1. tetragonal (P42/nmc) HfO2 with Se on 1.56% of the anion sites, stress-free, Hf32O63Se cell: r2SCAN+rVV10 (remark: the tetragonal cell is distorted, and is tetragonal only on average; the cell is held, and may deform if free) mean Born effective charge of Hf 5.19 e, mean Born effective charge of O -2.61 e, mean Born effective charge of Se -1.72 e